Simulation summary

formula & space group & case & theory & result & experiment \\
\hline
BaCd₃Se₄ & P6₃/mmc, #194 & - & rVV10 & calculated lowest direct bandgap 0.457 eV & - \\
Zn₂Hg₄Se₃S₃ & P1, #1 & constrained to the Cd₂Hg₄Se₃S₃ lattice & HISS+SOC & calculated lowest direct bandgap 1.037 eV & - \\
RbMgP & P4/nmm, #129 & constrained to the KMgP lattice & HSE06 & calculated lowest direct bandgap 2.507 eV & - \\
gamma′-gallium(II) selenide & - & - & rev-vdW-DF2 & calculated lowest direct bandgap 0.516 eV & GaSe (phase not stated): smallest direct gap 2.02 eV (single crystal, 298 K) \\
RaMgAsH & P3m1, #156 & - & HSE06 & calculated lowest direct bandgap 2.836 eV; directional harmonic mean hole mass ⟨1/mh*⟩⁻¹ 0.783 m0 & - \\
CsRbS & F4̄3m, #216 & - & LDA & calculated lowest direct bandgap 2.564 eV & - \\
magnesium indium selenide & P4̄2m, #111 & - & HSE06 & calculated lowest direct bandgap 2.042 eV & - \\
zinc-blende CdS & F-43m & +3% shear strain between [110] and [001] & HSE06 & calculated lowest direct bandgap 1.837 eV & unstrained CdS (sphalerite, F-43m): band gap 2.42 eV (298 K) \\
As₄Se₄Br₃Cl & Cm, #8 & - & PBEsol+D3(BJ) & calculated lowest direct bandgap 1.174 eV & - \\
CdBe₃S₃Se & Pmm2, #25 & +3% axial strain in the [100] direction & HSE06 & calculated lowest direct bandgap 3.484 eV; E_strain 5.717 meV/atom; longitudinal stress in uniaxial tension (+) or compression (−) 3.448 GPa & - \\
rhombohedral perovskite potassium niobium oxide & - & +1.5% axial strain in the [11̄00] direction & DSH & calculated lowest direct bandgap 5.424 eV & - \\
zinc-blende aluminum arsenide & F4̄3m, #216 & -3% axial strain in the [110] direction & HSE06 & calculated lowest direct bandgap 2.775 eV & unstrained AlAs (F-43m): smallest direct gap 3.1 eV \\
Sr₂CdO₃ & Immm, #71 & constrained to the Ca₂CdO₃ lattice & PBEsol+U & calculated lowest direct bandgap 0.503 eV & - \\
ZrTi2Pt3Si3 & P3m1 & - & WC & calculated lowest direct bandgap 1.370 eV & - \\
BClBrI & P2₁/m, #11 & - & RS-DDH & calculated lowest direct bandgap 6.383 eV & - \\
AuGaS₂ & I4̄2d, #122 & constrained to the AgGaS₂ lattice & B1WC & calculated lowest direct bandgap 0.881 eV & - \\
Zr₂N₂Se & P6₃/mmc, #194 & -1% (0001) biaxial strain & HISS & calculated lowest direct bandgap 3.052 eV; E_strain 3.492 meV/atom; mean biaxial stress (tension positive) -3.789 GPa & - \\
AgAsO₃ & R3̄, #148 & - & r2SCAN & calculated lowest direct bandgap 0.942 eV & - \\
Na₂HgSe₂ & I4/mmm, #139 & -1.6% (001) biaxial strain & GW (G0W0@r2SCAN) & calculated lowest direct bandgap 3.075 eV & - \\
KAuSe2 & P4/mbm & -3% biaxial strain in the (100) plane, other dimensions held & WC & calculated lowest direct bandgap 1.081 eV & - \\
SrO & Pm-3m & - & vdW-DF-cx & calculated lowest direct bandgap 2.763 eV & SrO (NaCl structure, Fm-3m): smallest direct gap 5.79 eV (2 K, at X) \\
ordered Mg₀.₂Cd₀.₈O & I4̄, #82 & -0.75% axial strain in the [001] direction & PBEsol0+SOC & calculated lowest direct bandgap 2.231 eV; E_strain 0.081 meV/atom; longitudinal stress in uniaxial tension (+) or compression (−) -0.230 GPa & - \\
KAlS₂ & I4̄2d, #122 & constrained to the KAlSe₂ lattice & HSE06 & calculated lowest direct bandgap 4.205 eV & - \\
BeZn₃S₃Te & P3m1, #156 & - & HSE06 & calculated lowest direct bandgap 1.294 eV; directional harmonic mean hole mass ⟨1/mh*⟩⁻¹ 0.311 m0 & - \\